DFT results

[PBEsol] Ti2TaGe3 in P2/m: mean Ge-site bond distance (CN = 12) = 2.813 Å